DFT results

half-Heusler TiRhSb (F-43m)
functional: PET-OMat-S (machine-learned potential)
aggregate compressional wave velocity VP: 5.258 km/s
transverse wave speed cT in a polycrystalline solid: 2.532 km/s
θD^el: 315.6 K

Sr2BaAl (P4mm, No. 99)
functional: HSE
remark: without LO-TO splitting
top zone-centre optical mode: 166 cm-1